Calculated properties

When H adatom on Ru(0001) precovered with 9.8 CO per nm² (1.02 nm² cell) is calculated with rev-vdW-DF2, the d_min(H–Ru), adsorbate H to surface Ru is 1.90 Å.